Simulation summary

r2SCAN shifted to the HSE06 gap with spin–orbit coupling predicts that rhombohedral CdMgSeTe (R3m, #160) has a calculated absorption edge offset above Eg of 0.32 eV, a direct optical absorption onset E_onset at 10 μm⁻¹ of 3.34 eV, a direct absorption coefficient at 589 nm of 1.8 per μm and an ideal solar cell efficiency for a 0.5 μm thick absorber with direct absorption only of 22.1 %.

r²SCAN gives tetragonal Ga2NV4 (I41/amd, #141) an absolute value of the nuclear quadrupole coupling constant of nitrogen of 0.208 MHz and a highest-frequency N NQR line of 0.182 MHz.

r2SCAN with spin–orbit coupling gives monoclinic C3HI2NS (P21/c, #14) a r2SCAN Eg w/ SOC of 3.06 eV.

r²SCAN gives hexagonal InN2PTi4 (P-6m2, #187) a shortest Ti–N bond length of 2.09 Å, a shortest Ti–P bond length of 2.47 Å and a shortest Ti–In bond length of 2.98 Å.

r²SCAN predicts that orthorhombic In4La3Pt4 (Immm, #71) has an average interband ε₂ between 800 and 2500 nm of 38.

r2SCAN+rVV10 shifted to the HSE06 gap predicts that orthorhombic CaSe4Y2 (Cmcm, #63) has a refractive index n (λ → ∞) of 2.52, a clamped-ion dielectric permittivity ε(∞) of 6.33, a refractive index n (λ = 589 nm) of 2.73, a long-wavelength birefringence of 0.047, a Δn(589 nm) of 0.088 and a direct optical absorption onset E_onset at 1 μm⁻¹ of 2.47 eV.

r²SCAN gives monoclinic Br2FInSn (P21/m, #11) a r2SCAN band gap without spin-orbit coupling of 2.40 eV.

r²SCAN gives orthorhombic In2MgNi2 (Pmmn, #59) an E_f of -0.18 eV atom⁻¹.

r2SCAN+rVV10 gives rhombohedral EuS2Tl (R-3m, #166) a largest sphere-integrated spin magnetic moment of 6.38 μ_B.

r²SCAN gives Co5Ir4 (I4/mmm) a first-neighbor distance r(Co–Co) of 2.53 Å and a shortest Co–Ir bond length of 2.53 Å.

HSE06 gives tetragonal CrF6In2Mg (I4/mmm, #139) a max abs(m) in Cr atomic spheres of 3.15 μ_B.

r²SCAN predicts that hexagonal C2GeInTa4 (P-6m2, #187) has a number of electrons in occupied 5d states per Ta atom of 3.9, a centre of gravity of the occupied Ta 5d states with respect to the Fermi energy of -3.62 eV, a number of electrons in occupied 5s states per In atom of 1.1, a centre of gravity of the occupied In 5s states with respect to the Fermi energy of -6.34 eV, a number of electrons in occupied 5p states per In atom of 2.2 and a centre of gravity of the occupied In 5p states with respect to the Fermi energy of -3.68 eV.

r²SCAN predicts that orthorhombic InMg2Sr5 (Pbam, #55) has a free-carrier plasma frequency of 2.20 eV, an rms Fermi velocity ⟨v_F²⟩^(1/2) of 3.16 ×10⁵ m/s, a figure of merit ρ0λ of 34.2 ×10⁻¹⁶ Ω m², a minimum unscreened plasma frequency of 2.01 eV, a Drude plasma energy (maximum over directions) of 2.49 eV and a best-axis ρλ of 27.8 ×10⁻¹⁶ Ω m².

r²SCAN predicts that orthorhombic BaSnF4 (barium tetrafluorostannate) (Amm2, #38) has an electric field gradient Vzz at F of 5.19 ×10²¹ V/m² and an asymmetry parameter of the electric field gradient at F of 0.50.

r²SCAN predicts that orthorhombic AlAuGa2Sr (Imm2, #44) has an elastic constant C44 of 44.3 GPa, an elastic constant C55 of 42.6 GPa and an elastic constant C66 of 36.4 GPa.

r²SCAN gives SrAu10In (Pmmm) a L* value of 81, an a* value of 3, a b* of 7 and a CIELAB chroma C* of 7.